Within DFT-PBEsol, the band of the antisymmetric C-H stretch of CH2 bonded to C and N (mixed with the C-H stretch of CH3 bonded to N; one mode per cell) at the reacting site before the step N-Hf(NH2)(NEtMe)2* + NH3 → N-Hf(NH2)2(NEtMe)* + HNEtMe (earlier: Hf(NEtMe)4 binds at N-H and loses NEtMe as HNEtMe, then NH3 replaces the grafted group's NEtMe with NH2, releasing HNEtMe) on (0001) face of beta-Si3N4 carrying 6.0 NH2 sites and 6.0 NH sites per nm² (1.5 nm² supercell) (remark: not checked against measurements) is found to have an absolute IR intensity A per cell (E-field perpendicular to the surface) of 37 km/mol. The band of the In-O stretch of OH bonded to Ga and In (mixed with the Ga-O stretch of OH bonded to Ga and In; one mode per cell) at the reacting site after the step O-H* + AlMe3 → O-AlMe2* + CH4 on amorphous InGaZnO4 with 6.9 OH per nm² (1.2 nm² cell) was studied in DFT-PBEsol (remark: not checked against measurements; one small patch, and a learned potential made the glass; the product may have lower forms; less sure, as it couples to atoms that were held; rough, from few k-points), where its sum of the two in-plane components of the infrared intensity per cell equals 200 km/mol.